Ir(111) with no preadsorbed species, band of the umbrella of CH3 bonded to C (one mode per cell) at the reacting site after the step Ru(EtCp)2 → C14H17Ru* + H* (Ru(EtCp)2 dissociates at a C-H bond of an ethyl's CH3), slab model with a cell area of 1.0 nm²
functional: DFT (PBEsol)
remark: such values missed their lab check in r2SCAN+rVV10; the product may have lower forms
harmonic wavenumber: 1324 cm-1

layered hexagonal (held flat) Al0.75Sc0.25N with Mg on 8.33% of the cation sites and Zr on 8.33% of the cation sites, stress-free, one quasi-random Al28Sc12Zr4Mg4N48 cell
functional: DFT (r2SCAN)
remark: not checked against measurements
energy relative to the wurtzite phase: 61.1 meV per formula unit

bare W(110) facet, reaction Cl* + SiH3* → SiH3Cl (ligand's removal by a reducing agent's fragment; following SiH3Cl → SiH3* + Cl*; the grafted Si is bonded to three W of the surface), 1.13 nm² simulation cell
functional: r2SCAN+rVV10
remark: not checked against measurements
reaction energy (to the separated products): 4.06 eV

(0001)-oriented wurtzite Al$_{0.67}$Sc$_{0.33}$N between short-circuited titanium-terminated TiN(111) electrodes, 8 cation planes thick, ordered alloy with zigzag chains of the rarer cation, rock-salt TiN strained to fit the film, abrupt single-domain model, polarized from bottom to top, with one added N atom in the top electrode, one per 55 Å², neutral cell, planes counted from the interface that the polarization points away from
functional: r2SCAN+rVV10
remark: not checked against measurements; the electrode is strained by up to 5.6%
defect-induced band shift relative to the Fermi level in cation plane 7: 0.02 eV
defect-induced band shift relative to the Fermi level in cation plane 8: 0.03 eV

F in place of O at the (101) twin boundary in m-HfO$_{2}$, substitution for O, distance to boundary plane 3.7 Å, q = +1, one solute atom every 0.82 nm²
functional: DFT (r2SCAN)
remark: not checked against measurements; no finite-size charge correction
segregation energy from a substitutional site in bulk HfO2 (negative if bound): -0.09 eV

Si monovacancy near the SiO$_{2}$/Si(001) interface (model 3), 0.5 Å into Si from interface 1, 4-fold Si-coordinated site
functional: hybrid DFT (HSE06)
remark: one site in one model; one charge is only metastable; includes a wider rearrangement of the stack; its rebonding leaves an atom further out short of a bond; this method missed its lab check
transition level above valence band of amorphous SiO2 (-1/-2): 5.17 eV
transition level below conduction band of amorphous SiO2 (-1/-2): 2.30 eV

elemental silicon, Pt$_{\mathrm{Si}}$-Se$_{\mathrm{Si}}$ associate, charge 0, spin 1, about C3v symmetry, nucleus: Pt with 3 Si at 2.31 to 2.32 Å and 1 Se at 2.50 Å, part of the defect and with the most spin
functional: DD-PBE0 on HSE06 geometries
remark: the ground state is unsure; sensitive to the k-mesh
net spin on the atom (in its Voronoi cell): 0.446 electrons

the reaction Rh(CH2CHCHCH2)(Cp)* → Rh(CH2CHCHCH)(Cp)* + H* on Rh(111) precovered with 7.6 CO per nm², 1.57 nm² cell
functional: optB88-vdW//rev-vdW-DF2
remark: the same calculation in rev-vdW-DF2 missed its lab check on clean surfaces' barriers; an adsorbate's ring lies on the surface, and has nearly left its metal; only an estimate, as no saddle converged
activation barrier from the adsorbed reactant: 0.93 eV

W on Ga's site near the interface of amorphous Al2O3 on amorphous InGa3Zn2O8, 0.6 Å into the amorphous InGa3Zn2O8 from interface 1, at a site bonded to 4 O
functional: hybrid DFT (HSE06)
remark: one site in one model; includes a wider rearrangement of the stack; a lower state of another sort isn't counted; not converged with the cell's size
effective correlation energy U (charge +2): -0.32 eV

α-cristobalite SiO2(101) with 4.9 single silanols per nm², band of the scissor of CH2 bonded to C and Ru (mixed with the C-C stretch of CH2 bonded to C and Ru; antisymmetric deformation of CH3 bonded to C; 2 modes per cell) at the reacting site after the step O-H* + Ru(EtCp)(dmpd) → O-Ru(dmpd)* + EtCpH (dmpd = 2,4-dimethylpentadienyl), 1.6 nm² cell
functional: r2SCAN+rVV10
remark: such values missed their lab check in r2SCAN+rVV10; the product may have lower forms
harmonic wavenumber (intensity-weighted mean): 1512 cm-1

antimonselite (antimony(III) selenide), point defect C$_{\mathrm{i}}$
functional: r2SCAN+rVV10 with HSE06 band edges
remark: a lower state may be missing
highest stable charge: 4 e
lowest stable charge: -2 e

monoclinic zirconium oxide, N$_{\mathrm{O}}$-Nb$_{\mathrm{Zr}}$ associate, charge -1, spin 1/2, on the O site with 4 Zr at a mean 2.21 Å, about C1 symmetry, nucleus: Nb with 6 O at 2.03 to 2.28 Å and 1 N at 2.04 Å, part of the defect and with the most spin
functional: DD-PBE0 on HSE06 geometries
remark: not checked against measurements
quadrupole coupling eQVzz/h of ⁹³Nb: 88.2 MHz